PW91 gives a (10-10)-oriented surface of wurtzite H4NF (thickness t = 7.5 Å) (remark: doubtful: it includes the strain energy of another functional's geometry) a surface energy γ of 0.19 J m-2.